crystal & space group & method & result \\
\hline
Ca$_{3}$UZr$_{2}$P$_{6}$ & C2/m & r²SCAN & states at Fermi level with spin-orbit coupling 0.30 per eV per atom \\
Sc$_{2}$TaCo$_{3}$ & Cmmm & r²SCAN & states at Fermi level with spin-orbit coupling 0.33 per eV per atom; cohesive energy with spin-orbit coupling 5.21 eV/atom \\
TaRh6Pt2 & C2/m & r²SCAN & states at Fermi level with spin-orbit coupling 1.03 per eV per atom; cohesive energy with spin-orbit coupling 5.79 eV/atom \\
ScTaB$_{4}$ & P6/mmm & r²SCAN & states at Fermi level with spin-orbit coupling 0.14 per eV per atom; cohesive energy with spin-orbit coupling 6.98 eV/atom \\
Hf$_{3}$Te$_{4}$ & C2/m & r2SCAN+rVV10 & states at Fermi level with spin-orbit coupling 0.42 per eV per atom \\
Sc$_{5}$Au$_{4}$In & P4/mmm & r²SCAN & states at Fermi level with spin-orbit coupling 0.65 per eV per atom \\
W$_{2}$Mo & Fmmm & r²SCAN & states at Fermi level with spin-orbit coupling 0.40 per eV per atom \\
La$_{2}$Cu$_{3}$Sn & Fmmm & r²SCAN & states at Fermi level with spin-orbit coupling 0.68 per eV per atom \\
RhGeTe$_{4}$ & C2/m & r2SCAN+rVV10 & states at Fermi level with spin-orbit coupling 0.41 per eV per atom \\
IrO$_{2}$F & Cc & r²SCAN & states at Fermi level with spin-orbit coupling 0.28 per eV per atom; cohesive energy with spin-orbit coupling 4.28 eV/atom \\
Hf$_{2}$Ti$_{3}$Sb$_{2}$ & C2/m & r²SCAN & states at Fermi level with spin-orbit coupling 0.50 per eV per atom \\
Ba$_{2}$CuAu$_{6}$Si & R$\bar{3}$m & r²SCAN & states at Fermi level with spin-orbit coupling 0.46 per eV per atom \\
Y$_{3}$CuAl$_{3}$Sn$_{2}$ & P$\bar{6}$2m & r²SCAN & states at Fermi level with spin-orbit coupling 0.38 per eV per atom \\
LaAuZn$_{2}$Ge & I4mm & r²SCAN & states at Fermi level with spin-orbit coupling 0.40 per eV per atom \\
Hf$_{2}$FePt$_{9}$ & P4/mmm & r²SCAN & states at Fermi level with spin-orbit coupling 0.36 per eV per atom; cohesive energy with spin-orbit coupling 6.09 eV/atom \\
MgPt$_{6}$Bi & P4/mmm & r²SCAN & states at Fermi level with spin-orbit coupling 0.46 per eV per atom \\